| compound | case | functional | remark | highest harmonic wavenumber of H [cm-1] | Bader charge of H [e] |
|---|---|---|---|---|---|
| V_O containing one H in a-InGaZnO₄ | charge +1, with H bonded to Ga at 1.67 Å, In at 2.23 Å, and 2.58 Å from the nearest O | r2SCAN | a learned potential made the glass; this method's wavenumbers just missed their lab check | 1438 | -0.48 |